DFT results

formula	system	theory	remark	reactive adsorption energy from the gas (negative if exothermic) [eV]
NH2 on H-terminated Ge(111), all top-layer Ge dangling bonds capped by H	coverage 0.80 per nm², reacted: NH3 (with H from the surface, unbound)	RPBE-D3//r²SCAN+rVV10	not checked against measurements; other products may be lower	-1.99
triethylgallium adsorbed on clean Pd(111)	coverage 0.95 per nm², reacted: split into GaC2H5 (on Pd) and 2 × C2H5 (on Pd), 2 Ga-C bonds opened	r²SCAN+rVV10	this method missed its lab check; other products may be lower	-3.62